Calculated properties

crystal & space group & system & functional & result \\
\hline
RuRh₂ & P-3m1, #164 & (11-20)-oriented surface, 4.0 Å thick film & DFT (PBEsol) & density of states within about 0.2 eV of the Fermi level 1.549 states/eV per atom \\
GeSi₅ & P2₁/m, #11 & - & HSE06 hybrid DFT & shortest distance between two atoms other than H 2.348 Å \\